Calculated properties

Q: What does r2SCAN with HSE06 band edges give for MoIr on GaP(001) (remark: this method failed its lab check)?
A: The n-type barrier height is 1.18 eV and the p-type barrier height is 1.06 eV.

Task: estimate the r2SCAN+rVV10 result for P63/mmc Hf(0001) on P-3m1 SnSe2(0001) (remark: this method failed a lab check: work of separation).
Answer: work of separation per unit area 3.65 J m-2

Q: What does r2SCAN meta-GGA give for YNi$_3$ on α-Ga$_2$O$_3$(0001)?
A: The areal energy density of the interface is -3.46 J m-2.

Q: What does r2SCAN+rVV10 give for K$_3$AuO(110) on top of SiC(110) [F$\bar{4}$3m]?
A: The work of separation per unit area is 1.76 J m-2, the minimum distance across the interface d$_{min}$ is 1.66 angstrom and the dipole potential step across the interface is -4.89 eV.

Task: estimate the r2SCAN+rVV10 result for GeO$_2$ on top of Ge(001) (remark: an idealized interface; not checked against measurements).
Answer: relaxed-ion inverse interface capacitance 0.7 m²/F and ΔEOT (relaxed ions) 0.2 angstrom

Q: What does r2SCAN+rVV10 with HSE06 band edges give for MgO(100) on top of BaSnO$_3$(100)?
A: The valence band offset ΔE$_v$ (positive if lower in BaSnO$_3$) is 0.16 eV and the conduction band offset ΔE$_c$ (positive if lower in BaSnO$_3$) is 4.27 eV.

Q: What does r2SCAN with HSE06 band edges give for Ta$_2$Si on Si(111), with Pt segregation (remark: this method failed its lab check)?
A: The n-type barrier height is 0.64 eV and the p-type barrier height is 0.48 eV.

Q: What does a dielectric-dependent hybrid + spin-orbit coupling give for CaSnO3/KNbO3 on KTaO3(001)?
A: The valence band offset ΔE$_v$ (positive if lower in KNbO$_3$) is -0.818 eV, the calculated energy gap of CaSnO$_3$ is 4.827 eV and the calculated energy gap of KNbO$_3$ is 2.902 eV.

Q: What does r2SCAN+rVV10 give for bilayer TaPd$_2$Te$_2$ (remark: this method failed a lab check: work of separation)?
A: The separation energy per unit area is 0.369 J m-2.

Q: What does r2SCAN meta-GGA give for a crystalline Mo$_3$NbC$_4$ gate electrode on amorphous ZrO$_2$, interfacial oxygen 7 nm⁻² (remark: a learned potential made the glass; this method failed its lab check)?
A: The effective work function is 4.539 eV.

Q: What does HSE06 + spin-orbit coupling give for Si0.0625Ge0.9375/Si0.34375Ge0.65625 on Ge(001)?
A: The conduction band offset ΔE$_c$ (positive if lower in Si$_{0.0625}$Ge$_{0.9375}$) is -0.183 eV, the valence band offset ΔE$_v$ (positive if lower in Si$_{0.34375}$Ge$_{0.65625}$) is 0.160 eV, the calculated energy gap of Si$_{0.0625}$Ge$_{0.9375}$ is 0.760 eV and the calculated energy gap of Si$_{0.34375}$Ge$_{0.65625}$ is 0.737 eV.

Q: What does r2SCAN meta-GGA give for In3W on amorphous ZrO2 (remark: a learned potential made the glass; this method failed a lab check: effective work function on HfO₂)?
A: The effective work function is 3.991 eV.

Q: What does HSE06 + spin-orbit coupling give for the In$_x$Al$_{1-x}$N (x = 0.125)–GaN heterointerface, strained to Al$_{0.25}$Ga$_{0.75}$N (10$\bar{1}$0)?
A: The conduction band offset ΔE$_c$ (positive if lower in In$_{0.125}$Al$_{0.875}$N) is -0.496 eV, the calculated energy gap of In$_{0.125}$Al$_{0.875}$N is 4.286 eV and the calculated energy gap of GaN is 3.310 eV.

Task: estimate the r2SCAN meta-GGA result for LaSe on diamond(110).
Answer: areal energy density of the interface 4.70 J m-2

Q: What does r2SCAN+rVV10 give for the Y(0001)–IrO$_2$(110) (rutile structure) interface (remark: this method failed its lab check)?
A: The interface separation energy is 5.97 J m-2, the W$_{ad}$ (capped at 2γ_metal) is 2.42 J m-2 and the equilibrium contact angle is 0 degrees.

Task: estimate the r2SCAN+rVV10 result for 1L-BiOBr in contact with Fe(110).
Answer: unrelaxed W$_{sep}$ 0.626 J m-2, interlayer spacing at the contact 2.455 angstrom, contact work function 5.040 eV and change in E$_{vac}$ after adding the 2D layer -0.756 eV

Q: What does r2SCAN meta-GGA give for C$_{49}$-TiSi$_2$ on c-BN(110)?
A: The areal energy density of the interface is 3.42 J m-2.

Task: estimate the r2SCAN+rVV10 result for Pnma LaYO3(001) on F-43m CdSe(110).
Answer: work of separation per unit area 1.13 J m-2, minimum distance across the interface d$_{min}$ 2.15 angstrom and dipole potential step across the interface -1.29 eV

Task: estimate the r2SCAN+rVV10 result for ZnP$_2$(001) on top of ZnTe(110).
Answer: work of separation per unit area 0.28 J m-2, minimum distance across the interface d$_{min}$ 2.43 angstrom and dipole potential step across the interface -0.12 eV

Task: estimate the r2SCAN with HSE06 band edges result for a Mo$_3$Sr gate electrode on amorphous HfO$_2$ (remark: a learned potential made the glass; doubtful).
Answer: p-type barrier height 4.628 eV

Task: estimate the r2SCAN+rVV10 result for SnSb$_2$Te$_4$(0001) on top of TeO$_2$(110).
Answer: work of separation per unit area 0.18 J m-2, minimum distance across the interface d$_{min}$ 3.47 angstrom and dipole potential step across the interface -0.08 eV

Task: estimate the r2SCAN+rVV10 result for Pt$_3$Te$_4$(0001) on top of InN(10$\bar{1}$0).
Answer: minimum distance across the interface d$_{min}$ 2.23 angstrom and dipole potential step across the interface 0.17 eV

Task: estimate the r2SCAN+rVV10 result for the Au(001)–MoSi-terminated Mo$_5$Si$_3$(110) (W5Si3 structure) interface.
Answer: interface separation energy 3.30 J m-2, W$_{ad}$ (capped at 2γ_metal) 2.79 J m-2, equilibrium contact angle 0 degrees and metal–substrate distance 1.76 angstrom

Q: What does r2SCAN+rVV10 with HSE06 band edges give for phosphorene on HfS2?
A: The conduction band offset ΔE$_c$ (positive if lower in HfS$_2$) is 0.948 eV.

Q: What does r2SCAN with HSE06 band edges give for a crystalline NbN gate electrode on amorphous HfSiO$_4$, interfacial oxygen 4.5 nm⁻² (remark: a learned potential made the glass; doubtful)?
A: The p-type barrier height is 3.505 eV.

Q: What does dielectric-dependent PBE0 give for the interface between amorphous Ga$_{0.7}$La$_{0.3}$O$_{1.5}$ and Si (remark: a learned potential made the glass; this method failed its lab check)?
A: The calculated energy gap of the insulator is 5.065 eV.

Task: estimate the r2SCAN+rVV10 result for Ti$_3$SiC$_2$(0001) on top of LaRh$_2$(111).
Answer: work of separation per unit area 4.00 J m-2, minimum distance across the interface d$_{min}$ 2.35 angstrom and work function difference (Ti$_3$SiC$_2$ minus LaRh$_2$) 1.89 eV

Q: What does a dielectric-dependent hybrid + spin-orbit coupling give for the β-AlGaO$_3$–β-(Al$_x$Ga$_{1-x}$)$_2$O$_3$ (x = 0.125) heterointerface, strained to β-Al$_{0.25}$Ga$_{1.75}$O$_3$ (010)?
A: The conduction band offset ΔE$_c$ (positive if lower in β-AlGaO$_3$) is -0.840 eV, the calculated energy gap of β-AlGaO$_3$ is 6.194 eV and the calculated energy gap of β-Al$_{0.25}$Ga$_{1.75}$O$_3$ is 5.310 eV.

Q: What does r2SCAN+rVV10 with HSE06 band edges give for Cu2WS4 on GaS (remark: this method failed a lab check: barrier for holes)?
A: The valence band offset ΔE$_v$ (positive if lower in Cu$_2$WS$_4$) is -0.498 eV.

Q: What does r2SCAN meta-GGA give for MoSi$_2$ on AlGaN$_2$(10$\bar{1}$0)?
A: The areal energy density of the interface is 2.25 J m-2.

Task: estimate the r2SCAN with HSE06 band edges result for Sc5Pb3 on GaN(0001) (remark: this method failed its lab check).
Answer: n-type barrier height 0.49 eV and p-type barrier height 2.67 eV

Q: What does r2SCAN+rVV10 with HSE06 band edges give for ThRh$_3$(110) on a PdS$_2$(001) substrate (remark: this method failed a lab check: a barrier's change between two metals on one substrate)?
A: The n-type barrier height is 0.36 eV and the p-type barrier height is 0.54 eV.